Simulation summary

[r2SCAN + spin-orbit coupling] tetragonal CoPdAl2 (P4/mmm): orbital contribution to the Co magnetic moment with spins oriented along the c axis = 0.043 μB, orbital contribution to the Al magnetic moment with spins oriented along the c axis = -0.002 μB, Al orbital moment for magnetization along the a axis = -0.002 μB